crystal  space group  system  theory  result
LuPtP  P-6m2  -  DFT (r2SCAN)  heat of formation -1.42 eV/atom
Au2MgTh (111)  Fm-3m  -  DFT (r2SCAN)  surface energy 1.08 J/m^2
Al7GaIn24P32  P-43m  -  r2SCANh  total magnetic moment per atom 0.00 μB/atom
defect chalcopyrite Al2CdTe4  I-4  -  HSE06 with spin-orbit coupling where it matters, averaged at 300 K, over all directions  HSE06 mean hole effective mass mh* 0.67 m_0
La2Ni4ZnSb3  P-4m2  -  DFT (r2SCAN)  calculated density 8.10 g/cm³; signed distance to the hull of all other phases (positive above) 19 meV/atom; atomization energy per atom 4.25 eV/atom; density of states at the Fermi level 0.51 per eV per atom
Mn2FePb3  Cmmm  (001) surface  RPBE  Ead of H using RPBE -0.61 eV; Ead of N using RPBE -0.57 eV; ΔE_H* − ΔE_N* (RPBE) -0.037 eV
PdLiSb (10-13)  P63/mmc  -  DFT (PBEsol)  E_vac − EF 4.04 eV
Sn2Hf4CN  P-3m1  -  DFT (PBEsol)  average volume per atom 16.6 Å³ per atom
Fe4MnTi  F-43m  -  DFT (r2SCAN)  maximum local magnetic moment 3.64 μB; saturation magnetization 1.71 T; magnitude of the spin polarisation of the Fermi-level density of states 70 %; lowest energy among non-FM spin configurations, referenced to FM 136 meV per magnetic atom
BaThN2  P63/mmc  -  DFT (r2SCAN)  average volume per atom 19.6 Å³ per atom
MoBiO4  Pnna  -  r2SCAN+rVV10  average volume per atom 13.3 Å³ per atom
Ga5CuSe8 (100)  C2  -  DFT (r2SCAN)  surface energy 0.47 J/m^2